Simulation summary

Sr4CaCdAl14 (I-42m, #121) by OFR2 (remark: doubtful: it includes the strain energy of another functional's geometry) -> alloy formation enthalpy from the P-4m2 parent compounds Sr2CaAl7 and Sr2CdAl7 12.10 meV atom⁻¹